First-principles data

DFT (r2SCAN) predicts that Y4NiSeS2 in P2/m has a unscreened plasma energy of free electrons of 2.80 eV, a least unscreened plasma energy over polarisations of 2.59 eV, a lowest plasmon of 16.56 eV, a sunlight absorbed by an opaque piece of 55 %, a daylight through a 10 nm film of 51 % and a width of hyperbolic range of 0.00 eV.

DFT (r2SCAN) predicts that Zr2Zn15Al2 in R-3m has a unscreened plasma energy of free electrons of 3.92 eV, a least unscreened plasma energy over polarisations of 3.76 eV, a lowest plasmon of 13.40 eV, a sunlight absorbed by an opaque piece of 40 %, a daylight through a 10 nm film of 14 % and a width of hyperbolic range of 0.00 eV.